First-principles data

When ordered Ba$_{0.5}$Ca$_{0.5}$Mo$_2$O$_4$ in #38 is calculated with r²SCAN+D3(BJ), the E$_f$ is -2.11 eV atom⁻¹.
When CdMgSrAs$_2$O$_8$ in #146 is calculated with r2SCAN, the E$_f$ is -2.02 eV atom⁻¹.
We ran r2SCAN on Ti2InS in R3m and found that its E$_f$ is -0.90 eV atom⁻¹.
We ran HSE06 on InTi$_2$N MAX phase and found that its E$_f$ is -1.16 eV atom⁻¹.
We ran HSE06 on In$_2$NiPd in #225 (remark: doubtful: it includes the strain energy of another functional's geometry) and found that its E$_f$ is -0.43 eV atom⁻¹.
We ran r2SCAN on YEu$_4$Ba in #123 and found that its E$_f$ is 0.05 eV atom⁻¹.
When Au$_2$CuPt$_6$La$_3$ in #12 is calculated with r2SCAN, the E$_f$ is -0.73 eV atom⁻¹.
We ran r²SCAN+D3(BJ) on Cu$_3$Ru$_2$ in #139 and found that its E$_f$ is 0.30 eV atom⁻¹.
We ran r2SCAN on VNO$_5$ in #129 (remark: doubtful: it includes the strain energy of another functional's geometry) and found that its E$_f$ is -0.98 eV atom⁻¹.
When HfYB4 in Pmmm is calculated with SevenNet-l3i5 (machine-learned potential), the E$_f$ is -0.78 eV atom⁻¹.
When BaSrZn4O6 in C2/m is calculated with r²SCAN+D3(BJ) (remark: doubtful: it includes the strain energy of another functional's geometry), the E$_f$ is -2.08 eV atom⁻¹.
When AgBSnO$_4$ in #82 is calculated with MACE-MPA-0 (machine-learned potential), the E$_f$ is -1.58 eV atom⁻¹.
When YTi$_2$S in #160 is calculated with BEEF-vdW, the E$_f$ is -0.55 eV atom⁻¹.
When GaCdCuS$_3$ in #8 is calculated with r2SCAN, the E$_f$ is -0.72 eV atom⁻¹.
When ScLu$_3$C$_2$F$_4$ in #8 is calculated with HSE06+D3(BJ), the E$_f$ is -2.56 eV atom⁻¹.
We ran PBEsol on ordered Mg$_{0.5}$Hg$_{0.5}$MoN$_2$ in #164 and found that its E$_f$ is -0.48 eV atom⁻¹.
We ran PET-OMAD-S (machine-learned potential) on Cd$_2$Hg$_2$SnS$_5$ in #44 and found that its E$_f$ is -0.34 eV atom⁻¹.
When RuTa$_2$Ti$_2$ in #139 is calculated with RPA@r²SCAN, the E$_f$ is -0.23 eV atom⁻¹.
When Ni$_3$Al$_2$As in #166 is calculated with optB88-vdW, the E$_f$ is -0.29 eV atom⁻¹.
We ran r2SCAN on GaRu$_2$Ge in #225 and found that its E$_f$ is -0.30 eV atom⁻¹.
We ran LDA on Zn$_2$HgBeMg$_2$S$_6$ in #5 (remark: doubtful: it includes the strain energy of another functional's geometry) and found that its E$_f$ is -1.02 eV atom⁻¹.
We ran HSE06 on MnCu$_2$SiSe$_2$Te$_2$ in #42 and found that its E$_f$ is -0.45 eV atom⁻¹.
We ran optB88-vdW on Ge$_5$Si$_2$C in #35 and found that its E$_f$ is 0.27 eV atom⁻¹.
We ran r²SCAN+D3(BJ) on HgKRbTe in #216 and found that its E$_f$ is -0.92 eV atom⁻¹.
We ran SCAN on ordered LiMgSb$_{0.5}$As$_{0.5}$ in #99 and found that its E$_f$ is -0.62 eV atom⁻¹.
We ran OFR2 on InCdPd$_{10}$ in #12 and found that its E$_f$ is -0.26 eV atom⁻¹.
When Ni$_4$CaS$_6$O$_2$ in #166 is calculated with HSE06 (remark: doubtful), the E$_f$ is -0.59 eV atom⁻¹.
We ran PBEsol on AgAuBaGe$_2$ in #119 and found that its E$_f$ is -0.47 eV atom⁻¹.
We ran PET-OMat-S (machine-learned potential) on Zn$_3$LaCd$_2$ in #191 and found that its E$_f$ is -0.21 eV atom⁻¹.
We ran MS0 on Zr$_3$ScGe$_2$ in #115 and found that its E$_f$ is -0.67 eV atom⁻¹.
We ran r2SCAN on NaLi2MoF6 in R-3 and found that its E$_f$ is -2.91 eV atom⁻¹.
We ran SG4 on VTaTi$_2$C$_4$ in #166 and found that its E$_f$ is -0.77 eV atom⁻¹.